Crystal & Symmetry & System & Theory & Computed minimum direct energy gap [eV] \\
\hline
Al$_2$Se$_3$S$_2$ & Cm & - & r2SCAN+rVV10 & 1.818 \\
SiS$_2$ & I$\bar{4}$2d & under an applied pressure of 6 GPa & DFT-LDA & 2.468 \\